Computed values

Within AM05, LuCdGe in P6₃mc (remark: doubtful) is found to have a density of states within about 0.2 eV of the Fermi level of 0.366 states/eV per atom.
thenardite (sodium sulfate) in Fddd (ε_[100] = +3%, uniaxial) was studied in LDA, where its longest distance from Na to its first shell of neighbours equals 2.434 Å and its mean transverse strain equals -0.776 %.
Within HSE06, RuFeTe2Se2 in P2/m (+1.5% biaxial strain in the (100) plane) (remark: doubtful) is found to have a theoretical smallest direct gap of 1.045 eV.
LaB₁₂Sn in P4/mmm was studied in PBEsol, where its volume equals 10 Å³/atom.
Within PET-OMat-S (machine-learned potential), Ta₂NbMoCo₈ in P3m1 (ε_[0001] = -1.6%, uniaxial) is found to have an energy relative to the unstrained cell of 2.781 meV/atom and a uniaxial stress, positive in tension of -4.553 GPa.
Within PBEsol, LiSrP in P-62m is found to have a volume of 22 Å³/atom.
Ca6SnGeO2 in P4/mmm (P4/mmm order with 67% unlike pairs) was studied in PBE+D3, where its theoretical band gap equals 0.0 eV.
Within PBE, Ti4GeCSn2 in Pm is found to have a volume of 19 Å³/atom.